With rev-vdW-DF2, we obtain for CCH2CH2CH(O)CHC(a) → CCH2CHCH(O)CHC(a) + H(a) on the Ru(0001) facet (remark: this method missed its lab check) an activation barrier from the adsorbed reactant of 1.08 eV.
With RPBE//rev-vdW-DF2, we obtain for NH3* → NH2* + H* on Mo(110) already carrying 2.7 × 10¹⁴ CH2CHCH2/cm² (1.12 nm² cell) (remark: the barrier may be too high, as the path starts above the reactants' lowest state) an activation barrier from the adsorbed reactant of 0.97 eV, a reverse activation barrier from the separately adsorbed products of 1.79 eV and an energy of the transition state less that on the clean surface, both relative to the gas of 0.42 eV.